- Hf₄Ca₃SrO₁₂ [Pm, monoclinic]: a switching path (energies and Berry phases in r2SCAN) intrinsic coercive field 477.4 MV/cm
- MoTh₂O₅ [I4/m, tetragonal]: a symmetry test for polarity (on r2SCAN's structure) intrinsic coercive field 0 MV/cm